Simulation summary

Calculations on Na7LiO4 in P-43m with DFT (LDA) yield a mean atomic volume of 12.6 Å3/atom.